Q: What does r²SCAN give for Ge on La's site next to a vacancy of O in hexagonal La2O3 in P-3m1 (charge +1, on the O site with 4 La at 2.37 to 2.45 Å) (remark: such values missed their lab check, which had only other elements)?
A: The defect-induced change in the 3d binding energy of one lanthanum atom 5.4 Å from the center of the defect (initial-state model, relative to the perfect crystal) is 0.23 eV and the defect-induced change in the 3d binding energy of one lanthanum atom 5.5 Å from the center of the defect (initial-state model, relative to the perfect crystal) is -0.23 eV.